Simulation summary

KTP-type KGeO(PO4), H_{i}, in the growth that favours it most by r2SCAN with HSE06 band edges => defect formation energy at mid-gap 0.49 eV
orthorhombic SrZn2O3 (Immm, #71), Li_{Sr}, in the growth that favours it most by r2SCAN with HSE06 band edges (remark: further charges may be stable) => defect formation energy at mid-gap 0.62 eV
monoclinic Cu(C4H4N2)(SCN) (P21, #4), P_{N}, site 2a at 0.23 0.88 0.29, in equilibrium with the phases into which the crystal would decompose by r2SCAN+rVV10 with HSE06 band edges => defect formation energy at mid-gap 0.94 eV
tetragonal CdZn3Se4 (P-4m2, #115), Se_{i}, in the growth that favours it most by r2SCAN+rVV10 with HSE06 band edges => defect formation energy at mid-gap 1.75 eV
tetragonal CeSiO4 (I41/amd, #141), Al_{Si}, in the growth that favours it most by r2SCAN with HSE06 band edges => defect formation energy at mid-gap 1.55 eV
orthorhombic MgCd3O4 (Pmmm, #47), V_{Cd}, site 1c at 0 0 0.5, in the growth that favours it most by r2SCAN with HSE06 band edges (remark: further charges may be stable) => defect formation energy at mid-gap 2.09 eV
hexagonal La3CuSnSe7 (P63, #173), La_{Sn}, in the growth that favours it most by r2SCAN+rVV10 with HSE06 band edges => defect formation energy at mid-gap 1.74 eV
monoclinic Ba2Hf3O8 (C2/m, #12), F_{O}, site 8j at 0.09 0.22 0.89, in the growth that favours it most by r2SCAN with HSE06 band edges (remark: further charges may be stable) => defect formation energy at mid-gap -1.28 eV
monoclinic Ca3Si8P14 (P21/c, #14), O_{P}, site 4e at 0.41 0.1 0.29, in the growth that favours it most by r2SCAN with HSE06 band edges => defect formation energy at mid-gap 1.87 eV
rhombohedral HgGa4P4Se (R3m, #160), La_{Hg}, in the growth that favours it most by r2SCAN with HSE06 band edges => defect formation energy at mid-gap 2.32 eV
zinc blende GeSi, Ta_{Ge}, in the growth that favours it most by r2SCAN with HSE06 band edges => defect formation energy at mid-gap 4.67 eV
kyawthuite (BiSbO4) (C2/c), Sm on Bi's site, in the growth that favours it most by r2SCAN with HSE06 band edges (remark: further charges may be stable) => defect formation energy at mid-gap 0.51 eV